Calculated properties

Ni<sub>4</sub>Pt<sub>2</sub>FeCo (space group Pmmm, orthorhombic) ((001)-plane biaxial strain: -0.8%) was studied in GGA-PBE, where its electronic density of states near the Fermi level (within about 0.2 eV) equals 1.186 states/eV per atom, its spin polarisation near the Fermi level equals -64.90 % and its largest local spin magnetic moment μ<sub>spin</sub> equals 2.905 μ_B.
rutile niobium(IV) oxide was studied in DFT-LDA, where its electronic density of states near the Fermi level (within about 0.2 eV) equals 0.518 states/eV per atom.
Mn2Co4TlGa (space group R-3m) was studied in GGA-PBEsol, where its electronic density of states near the Fermi level (within about 0.2 eV) equals 0.786 states/eV per atom, its spin polarisation near the Fermi level equals 38.08 % and its largest local spin magnetic moment μ<sub>spin</sub> equals 2.885 μ_B.
C15 V<sub>2</sub>Zr was studied in r²SCAN, where its electronic density of states near the Fermi level (within about 0.2 eV) equals 2.112 states/eV per atom.
Ba (space group Fm-3m) was studied in r2SCAN+D4, where its electronic density of states near the Fermi level (within about 0.2 eV) equals 1.495 states/eV per atom, its Fermi velocity averaged over the Fermi surface equals 2.405 10⁵ m/s, its elastic modulus C<sub>11</sub> equals 5.81 GPa, its elastic modulus C<sub>12</sub> equals 8.60 GPa and its elastic modulus C<sub>44</sub> equals 8.28 GPa.
Within GGA-PBEsol, Ag<sub>2</sub>GdSi<sub>2</sub> (space group I4/mmm, tetragonal) (remark: doubtful) is found to have an electronic density of states near the Fermi level (within about 0.2 eV) of 0.268 states/eV per atom and a spin polarisation near the Fermi level of -16.74 %.
Within PBE+D3(BJ), MoOS (space group P4/nmm, tetragonal) is found to have an electronic density of states near the Fermi level (within about 0.2 eV) of 0.569 states/eV per atom.
WRh3 (space group P63/mmc) was studied in GGA-PBEsol, where its electronic density of states near the Fermi level (within about 0.2 eV) equals 0.772 states/eV per atom.
Within TPSS, δ-titanium(III) nitride (uniaxial strain ∥ [111]: -1.2%) is found to have an electronic density of states near the Fermi level (within about 0.2 eV) of 0.414 states/eV per atom, a Fermi velocity averaged over the Fermi surface of 7.153 10⁵ m/s, a ΔE vs. the undeformed cell of 2.014 meV atom⁻¹ and a σ (uniaxial, tension positive) of -4.973 GPa.
Within GGA-PBE, TlCrS2 (space group R3m) is found to have an electronic density of states near the Fermi level (within about 0.2 eV) of 0.399 states/eV per atom, a Fermi velocity averaged over the Fermi surface of 2.622 10⁵ m/s, a spin polarisation near the Fermi level of 52.39 % and a largest local spin magnetic moment μ<sub>spin</sub> of 2.813 μ_B.
NbScSb<sub>2</sub>Cl<sub>2</sub> (space group P-6m2, hexagonal) was studied in MS2, where its electronic density of states near the Fermi level (within about 0.2 eV) equals 0.728 states/eV per atom.
Within GGA-PBEsol, TaSi2CGe2 (space group P3m1) (remark: doubtful: the cell's symmetry or starting geometry may have kept it from a lower structure) is found to have an electronic density of states near the Fermi level (within about 0.2 eV) of 0.347 states/eV per atom.
V6SbN2 (space group P312) was studied in DFT-LDA, where its electronic density of states near the Fermi level (within about 0.2 eV) equals 0.837 states/eV per atom.
Within GGA-PBEsol, Nb3Mo3C4 (space group P4mm) (at 2.5 GPa) is found to have an electronic density of states near the Fermi level (within about 0.2 eV) of 0.469 states/eV per atom.
ZrSi (space group P63/mmc) (-1.6% biaxial strain in the (0001) plane) was studied in DFT-LDA (remark: doubtful: the k-mesh, or the interpolation on it, may be too coarse), where its electronic density of states near the Fermi level (within about 0.2 eV) equals 0.392 states/eV per atom and its Fermi velocity averaged over the Fermi surface equals 3.861 10⁵ m/s.
Within SCAN, PdTe2 (space group P-3m1) is found to have an electronic density of states near the Fermi level (within about 0.2 eV) of 0.462 states/eV per atom and a Fermi velocity averaged over the Fermi surface of 7.008 10⁵ m/s.
Within GGA-PBEsol, TiBiFe2O6 (space group R3) (+3% biaxial strain in the (0001) plane) is found to have an electronic density of states near the Fermi level (within about 0.2 eV) of 0.745 states/eV per atom, a largest local spin magnetic moment μ<sub>spin</sub> of 3.562 μ_B and a mean in-plane stress (negative in compression) of 7.301 GPa.
MoZrSe<sub>2</sub>Te<sub>2</sub> (space group Cm, monoclinic) (uniaxial strain ∥ [001]: +1%) was studied in GGA-PBEsol, where its electronic density of states near the Fermi level (within about 0.2 eV) equals 0.555 states/eV per atom.
hcp copper was studied in DFT-LDA, where its electronic density of states near the Fermi level (within about 0.2 eV) equals 0.315 states/eV per atom and its Fermi velocity averaged over the Fermi surface equals 9.804 10⁵ m/s.
Within GGA-PBEsol, TiHfCN (space group P4/mmm) (-1.6% uniaxial strain along [001]) is found to have an electronic density of states near the Fermi level (within about 0.2 eV) of 0.293 states/eV per atom, a Fermi velocity averaged over the Fermi surface of 6.622 10⁵ m/s, a ΔE vs. the undeformed cell of 5.462 meV atom⁻¹ and a σ (uniaxial, tension positive) of -10.48 GPa.
Within LAK, Fe3Pt2Co3 (space group P-4m2) (+1% biaxial strain in the (001) plane) is found to have an electronic density of states near the Fermi level (within about 0.2 eV) of 0.639 states/eV per atom, a spin polarisation near the Fermi level of -68.02 % and a largest local spin magnetic moment μ<sub>spin</sub> of 3.208 μ_B.
Within GGA-PBEsol, Hf2Nb2MoC5 (space group R-3m) is found to have an electronic density of states near the Fermi level (within about 0.2 eV) of 0.324 states/eV per atom.
Within GGA-PBEsol, Al<sub>4</sub>Ni<sub>3</sub>Co (space group R-3m, rhombohedral) (+3% (0001) biaxial strain, out-of-plane dimension fixed) is found to have an electronic density of states near the Fermi level (within about 0.2 eV) of 0.527 states/eV per atom, a ΔE vs. the undeformed cell of 26.11 meV atom⁻¹ and a mean in-plane stress (negative in compression) of 11.34 GPa.
Ni<sub>2</sub>PtMn (space group P2/m, monoclinic) was studied in LDA (VWN), where its electronic density of states near the Fermi level (within about 0.2 eV) equals 0.981 states/eV per atom, its Fermi velocity averaged over the Fermi surface equals 3.007 10⁵ m/s, its spin polarisation near the Fermi level equals -28.64 % and its largest local spin magnetic moment μ<sub>spin</sub> equals 3.306 μ_B.